DFT-PBEsol gives an Cu adatom at a close-packed step on Cu(100) with Ta at alternate step-edge sites (remark: the added element's arrangement is assumed) a nearest-neighbor Cu distance at the step foot of 2.38 angstrom, a Bader charge at the foot of the step of -0.02 e and a magnitude of the Hirshfeld-partitioned spin moment at the step foot of 0.00 μ_B.